Computed values

| compound | system | functional | Cu-P distance [Å] |
|---|---|---|---|
| gaseous Cu(PMe3)⁺ | singlet, cation of: (trimethylphosphine)copper | ωB97X-D3(BJ) | 2.211 |
| gaseous Cu(PMe3) | name: (trimethylphosphine)copper | ωB97X-D3(BJ) | 2.281 |